Calculations on YGe2TaO8 (I-4) with vdW-DF-C09 (remark: doubtful: it includes the strain energy of another functional's geometry) yield a formation energy from the elements of -2.62 eV atom⁻¹.
Calculations on a 2D slab of hexagonal molybdenum ditelluride (thickness 1 layer) with PBE yield a hole effective mass (harmonic mean over directions) of 0.663 m_0.
With WC, we obtain for FeNi3 (Fm-3m) a mean density of states in a window of roughly ±0.4 eV centred on E_F of 1.190 states/eV per atom, a spin polarisation near the Fermi level of -54.62 % and a largest atomic spin magnetic moment of 2.885 μB. In experiments on FeNi3 (Pm-3m), the ordered moment is 3 μB (for Fe, ordered alloy, approximate value, neutron scattering).
With SevenNet-0 (machine-learned potential), we obtain for HfO8Ti2Zr (P2) a formation energy from the elements of -3.26 eV atom⁻¹.
With SevenNet-l3i5 (machine-learned potential), we obtain for O-site F (6-fold site) in hexagonal lanthanum oxide (+1% biaxial strain in the (0001) plane, 1/18 doping) a substitutional energy of -0.43 eV.
With PBEsol, we obtain for the (11-20) surface of WMoC2 (P-6m2) (8.7 Å film) a surface formation energy of 3.97 J/m2.
With PET-OMat-S (machine-learned potential), we obtain for AgPtGa8 (C222) (remark: doubtful: the cell and its end members may not have kept one structure) an energy relative to the composition-weighted average of PtGa4 and AgGa4 in their Ccce forms of 3.072 meV per atom.
With PBEsol, we obtain for RuNiSi4 (P4/mmm) (remark: without LO-TO splitting) an ω_max(Γ) of 394 1/cm.
With r²SCAN, we obtain for Si-site Bi in MgSiTe3 (R3m) (1/7 substitution) a mean density of states in a window of roughly ±0.4 eV centred on E_F of 0.530 states/eV per atom.
With PET-OMat-S (machine-learned potential), we obtain for CuAu-ordered AsGa2Sb (P-4m2) a cell volume per atom of 26.9 Å³ per atom.
With PW91, we obtain for Li2NbO6Ta (R3) a cell volume per atom of 10.9 Å³ per atom.
With PBEsol, we obtain for Sn substituting for Sb in Sc6FeSb2 (P-62m) (1 in 6) a substitutional energy of 0.62 eV.